formula & symmetry & theory & result \\
\hline
Ag$_{5}$InSb & P4/mmm, no. 123 & PBEsol & density of states within about 0.2 eV of the Fermi energy 0.313 states/eV per atom \\
BaZnCuSi & R3m, no. 160 & WC & density of states within about 0.2 eV of the Fermi energy 0.596 states/eV per atom; average band velocity magnitude at E$_{F}$ 4.316 10⁵ m/s \\
Mo$_{3}$S$_{2}$Se$_{2}$Te$_{2}$ & P3m1, no. 156 & vdW-DF-cx & density of states within about 0.2 eV of the Fermi energy 0.389 states/eV per atom \\
Cu2SnGaP4 & I-4 & HSE06 & density of states within about 0.2 eV of the Fermi energy 0.385 states/eV per atom \\